| Crystal | Space group | Method | Volume per atom [A^3/atom] |
|---|---|---|---|
| In3NP2 | P3m1 | r2SCAN+D4 | 22.0 |